DFT results

orthorhombic Ca-Cu-Au compound Ca2CuAu2 [Immm]
functional: r2SCAN meta-GGA
n(Cu 3d) per atom summed over filled states: 9.8
DOS-weighted average of E − EF over occupied Cu 3d states: -2.53 eV
n(Au 5d) per atom summed over filled states: 9.8
DOS-weighted average of E − EF over occupied Au 5d states: -4.95 eV

Li3PaTe4 [P2/c]
functional: r2SCAN+rVV10
mean energy of the filled tellurium 5p states measured from the valence band edge: -1.74 eV